Computed values

[SevenNet-l3i5 (machine-learned potential)] AgAuC₂O₆ (space group No. 148), (1+1) SL: highest zone-centre vibration of the computed cell = 1267 cm⁻¹
[r²SCAN] MgAl₂Se₄ (space group No. 111): mean electron mass = 0.23 electron masses
[rVV10] ZrSi2 (space group Cmcm): density of states within about 0.4 eV of the Fermi level = 0.282 states/eV per atom
[HSE] TiNbC (space group No. 164), (4+4) SL: volume = 13.5 Å³ per atom
[GGA-PBEsol] Ti₄ZnGaN₂ (space group No. 187), (1+1) SL: energy of formation = -1.26 eV per atom
[GGA-PBEsol] PtIn2 (space group Fm-3m): energy of formation = -0.48 eV per atom
[SevenNet-l3i5 (machine-learned potential)] Co₂Al₂Ga (space group No. 164): bulk modulus = 153 GPa
[HSE] SrAuZn (space group No. 62): density of states within about 0.4 eV of the Fermi level = 0.490 states/eV per atom
[WC] Sr3Pb3N2Bi2 (space group P-6m2), 1 + 1 superlattice: density of states within about 0.4 eV of the Fermi level = 0.180 states/eV per atom
[GGA-PBEsol] Ru₂BC (space group No. 187), (1+1) SL: elastic constant C33 = 846.7 GPa, elastic constant C44 = 140.7 GPa, Poisson's ratio (Hill average) = 0.309, longitudinal speed of sound in a polycrystal = 7.668 km/s, transverse speed of sound in a polycrystal = 4.034 km/s, elastic Debye temperature = 628.4 K
[r2SCAN+D4] MgSiAsP (space group I212121), 1 + 1 superlattice: mean electron mass = 0.34 electron masses
[PET-OMat-S (machine-learned potential)] ScCo2AlGa (space group Cmme), 2 + 2 superlattice: energy of formation = -0.30 eV per atom
[MS-PBEl] ScTi₂Co (space group No. 11) (remark: doubtful: it includes the strain energy of another functional's geometry): energy of formation = -0.16 eV per atom
[GGA-PBEsol] Zr₈NiPtAl₂ (space group No. 89): volume = 19.6 Å³ per atom
[GGA-PBEsol] SrMgNi₂Si₂ (space group No. 164): density of states within about 0.4 eV of the Fermi level = 0.469 states/eV per atom
[r²SCAN] Y10CP (space group R-3m), 2 + 2 superlattice: volume = 29.8 Å³ per atom